According to r²SCAN+rVV10, a cubic GaSb (110)/cubic InP (110) junction has a work of separation (WoS) of 1.55 J/m², a closest atomic contact across the interface of 2.35 Å and a dipole-induced energy shift at the interface of -0.07 eV.
At the r²SCAN+rVV10 level, a cubic Au (111)/monoclinic MoO2 (100) junction shows a work of interfacial separation of 1.08 J/m², a minimum distance across the interface d_min of 2.43 Å and a contact potential difference of 1.04 eV.